First-principles data

We ran a collision-limit estimate on PBE0-D3(BJ) on the gas-phase reaction Mn(dmp)2 → Mn(dmp) + dmp (dmp: 3-dimethylaminopropyl) (remark: not checked against measurements) and found that its log10(k∞,max/s⁻¹) at 200 °C is -11.3, its log10(k∞,max/s⁻¹) at 300 °C is -5.5 and its log10(k∞,max/s⁻¹) at 400 °C is -1.5. When the gas-phase reaction Zr(NMe2)4(NH2Me) → Zr(NMe2)4 + MeNH2 is calculated with a collision-limit estimate on r2SCAN-D4//PBE0-D3(BJ) (remark: not checked against measurements; at the collision or kT/h limit), the log10(k∞,max/s⁻¹) at 200 °C is 13.0. When the gas-phase reaction Zr(NH2)(NMe2)3 → Zr(NMe2)3 + NH2 is calculated with a collision-limit estimate on CCSD(T)//PBE0-D3(BJ) (remark: not checked against measurements), the log10(k∞,max/s⁻¹) at 200 °C is -28.3, the log10(k∞,max/s⁻¹) at 300 °C is -20.4 and the log10(k∞,max/s⁻¹) at 400 °C is -14.9. When the gas-phase reaction AlBr3(NCMe) → AlBr3 + MeCN (NCMe: acetonitrile) is calculated with a collision-limit estimate on PBE0-D3(BJ) (remark: not checked against measurements), the log10(k∞,max/s⁻¹) at 200 °C is 4.8, the log10(k∞,max/s⁻¹) at 300 °C is 7.1 and the log10(k∞,max/s⁻¹) at 400 °C is 8.7. When the gas-phase reaction RuCp(allyl)(CO) → RuCp(CO) + allyl is calculated with a collision-limit estimate on ωB97M(2)//PBE0-D3(BJ) (remark: not checked against measurements; far from the other functionals), the log10(k∞,max/s⁻¹) at 200 °C is -22.4, the log10(k∞,max/s⁻¹) at 300 °C is -14.9 and the log10(k∞,max/s⁻¹) at 400 °C is -9.7. When the gas-phase reaction BCl2(OEt) → BCl(OEt) + Cl is calculated with a collision-limit estimate on r2SCAN-D4//PBE0-D3(BJ) (remark: not checked against measurements), the log10(k∞,max/s⁻¹) at 200 °C is -36.5, the log10(k∞,max/s⁻¹) at 300 °C is -27.1 and the log10(k∞,max/s⁻¹) at 400 °C is -20.5. When the gas-phase reaction Sn(allyl)2 → Sn(allyl) + allyl is calculated with a collision-limit estimate on ωB97M(2)//PBE0-D3(BJ) (remark: not checked against measurements), the log10(k∞,max/s⁻¹) at 200 °C is -1.7, the log10(k∞,max/s⁻¹) at 300 °C is 1.9 and the log10(k∞,max/s⁻¹) at 400 °C is 4.4. When the gas-phase reaction Hf(SiH3)4 → Hf(SiH3)3 + SiH3 is calculated with a collision-limit estimate on ωB97M-V//PBE0-D3(BJ) (remark: not checked against measurements), the log10(k∞,max/s⁻¹) at 200 °C is -9.4, the log10(k∞,max/s⁻¹) at 300 °C is -4.6 and the log10(k∞,max/s⁻¹) at 400 °C is -1.3. When the gas-phase reaction Ti(C5Me5)Cl3 → Ti(C5Me5)Cl2 + Cl is calculated with a collision-limit estimate on ωB97M(2)//PBE0-D3(BJ) (remark: not checked against measurements), the log10(k∞,max/s⁻¹) at 200 °C is -24.8, the log10(k∞,max/s⁻¹) at 300 °C is -17.4 and the log10(k∞,max/s⁻¹) at 400 °C is -12.3. We ran a collision-limit estimate on ωB97M(2)//PBE0-D3(BJ) on the gas-phase reaction InH2(OiPr) → InH2 + OiPr (remark: not checked against measurements) and found that its log10(k∞,max/s⁻¹) at 200 °C is -19.5, its log10(k∞,max/s⁻¹) at 300 °C is -12.9 and its log10(k∞,max/s⁻¹) at 400 °C is -8.3. When the gas-phase reaction TiEt2 → TiEt + Et is calculated with a collision-limit estimate on r2SCAN-D4//PBE0-D3(BJ) (remark: not checked against measurements; a ground state's spin is unsure), the log10(k∞,max/s⁻¹) at 200 °C is -6.5, the log10(k∞,max/s⁻¹) at 300 °C is -2.0 and the log10(k∞,max/s⁻¹) at 400 °C is 1.2. When the gas-phase reaction WF4 → WF3 + F is calculated with a collision-limit estimate on PBE0-D3(BJ) (remark: not checked against measurements), the log10(k∞,max/s⁻¹) at 200 °C is -36.6, the log10(k∞,max/s⁻¹) at 300 °C is -27.1 and the log10(k∞,max/s⁻¹) at 400 °C is -20.5. When the gas-phase reaction Nb(OiPr)5 → Nb(OiPr)4 + OiPr is calculated with a collision-limit estimate on ωB97M-V//PBE0-D3(BJ) (remark: not checked against measurements), the log10(k∞,max/s⁻¹) at 200 °C is -21.1, the log10(k∞,max/s⁻¹) at 300 °C is -13.7 and the log10(k∞,max/s⁻¹) at 400 °C is -8.6. When the gas-phase reaction InHI2 → InI2 + H is calculated with a collision-limit estimate on r2SCAN-D4//PBE0-D3(BJ) (remark: not checked against measurements), the log10(k∞,max/s⁻¹) at 200 °C is -11.3, the log10(k∞,max/s⁻¹) at 300 °C is -6.5 and the log10(k∞,max/s⁻¹) at 400 °C is -3.1. We ran a collision-limit estimate on r2SCAN-D4//PBE0-D3(BJ) on the gas-phase reaction Zr(CF3)(NMe2)3 → Zr(CF3)(NMe2)2 + NMe2 (remark: not checked against measurements; a species has a lower, rearranged form) and found that its log10(k∞,max/s⁻¹) at 200 °C is -18.7, its log10(k∞,max/s⁻¹) at 300 °C is -11.9 and its log10(k∞,max/s⁻¹) at 400 °C is -7.2. We ran a collision-limit estimate on CCSD(T)//PBE0-D3(BJ) on the gas-phase reaction Sn(NMe2)(OH)3 → Sn(NMe2)(OH)2 + OH (remark: not checked against measurements; the program warned about an electronic state) and found that its log10(k∞,max/s⁻¹) at 200 °C is -27.1, its log10(k∞,max/s⁻¹) at 300 °C is -19.2 and its log10(k∞,max/s⁻¹) at 400 °C is -13.7. When the gas-phase reaction Ti(C5Me5)(OEt)3 → Ti(C5Me5)(OEt)2 + OEt is calculated with a collision-limit estimate on r2SCAN-D4//PBE0-D3(BJ) (remark: not checked against measurements), the log10(k∞,max/s⁻¹) at 200 °C is -19.5, the log10(k∞,max/s⁻¹) at 300 °C is -12.5 and the log10(k∞,max/s⁻¹) at 400 °C is -7.5. When the gas-phase reaction SiMe3(vinyl) → SiMe3 + vinyl is calculated with a collision-limit estimate on PBE0-D3(BJ) (remark: not checked against measurements), the log10(k∞,max/s⁻¹) at 200 °C is -25.2, the log10(k∞,max/s⁻¹) at 300 °C is -17.5 and the log10(k∞,max/s⁻¹) at 400 °C is -12.1. We ran a collision-limit estimate on ωB97M-V//PBE0-D3(BJ) on the gas-phase reaction MnBr(CO)5 → Mn(CO)5 + Br (remark: not checked against measurements) and found that its log10(k∞,max/s⁻¹) at 200 °C is -13.0, its log10(k∞,max/s⁻¹) at 300 °C is -7.8 and its log10(k∞,max/s⁻¹) at 400 °C is -4.1. When the gas-phase reaction Cr(CO)5(thf) → Cr(CO)5 + THF (thf: tetrahydrofuran) is calculated with a collision-limit estimate on ωB97M(2)//PBE0-D3(BJ) (remark: not checked against measurements), the log10(k∞,max/s⁻¹) at 200 °C is 5.8, the log10(k∞,max/s⁻¹) at 300 °C is 8.1 and the log10(k∞,max/s⁻¹) at 400 °C is 9.7. When the gas-phase reaction FeCpEt(CO)2 → FeCpEt(CO) + CO is calculated with a collision-limit estimate on PBE0-D3(BJ) (remark: not checked against measurements; a ground state's spin is unsure), the log10(k∞,max/s⁻¹) at 200 °C is 2.5, the log10(k∞,max/s⁻¹) at 300 °C is 5.2 and the log10(k∞,max/s⁻¹) at 400 °C is 7.0. When the gas-phase reaction Hf(NMe2) → Hf + NMe2 is calculated with a collision-limit estimate on r2SCAN-D4//PBE0-D3(BJ) (remark: not checked against measurements; spin-orbit coupling is treated only roughly), the log10(k∞,max/s⁻¹) at 200 °C is -20.2, the log10(k∞,max/s⁻¹) at 300 °C is -13.8 and the log10(k∞,max/s⁻¹) at 400 °C is -9.3. We ran a collision-limit estimate on ωB97M(2)//PBE0-D3(BJ) on the gas-phase reaction B(GeH3)Cl2 → BCl2 + GeH3 (remark: not checked against measurements) and found that its log10(k∞,max/s⁻¹) at 200 °C is -20.1, its log10(k∞,max/s⁻¹) at 300 °C is -13.5 and its log10(k∞,max/s⁻¹) at 400 °C is -8.9. We ran a collision-limit estimate on CCSD(T)//PBE0-D3(BJ) on the gas-phase reaction GaMe3(py) → GaMe3 + pyridine (py: pyridine) (remark: not checked against measurements) and found that its log10(k∞,max/s⁻¹) at 200 °C is 9.2, its log10(k∞,max/s⁻¹) at 300 °C is 10.7 and its log10(k∞,max/s⁻¹) at 400 °C is 11.8.